Calculated properties

Ca2MgAsP [Cmc21] by r2SCAN shifted to the HSE06 gap -> index of refraction for a-polarized light (589 nm) 3.07, b-axis refractive index at 589 nm 3.07, refractive index n$_{c}$ at 589 nm 3.04
TiLa$_{3}$O$_{4}$Cl$_{5}$ [Pnma, No. 62] by r2SCAN shifted to the HSE06 gap -> index of refraction for a-polarized light (589 nm) 1.99, b-axis refractive index at 589 nm 2.05, refractive index n$_{c}$ at 589 nm 2.00
AlGa$_{2}$Te$_{3}$ [C2/m, No. 12] by r2SCAN+rVV10 shifted to the HSE06 gap -> b-axis refractive index at 589 nm 3.29, refractive index at 589 nm normal to the ab plane 3.31, index of refraction for a-polarized light (589 nm) 3.39
UK$_{5}$Br$_{8}$ [I-4, No. 82] by r2SCAN+U shifted to the HSE06 gap -> refractive index at 589 nm (E ⊥ c) 1.77, refractive index n$_{c}$ at 589 nm 1.78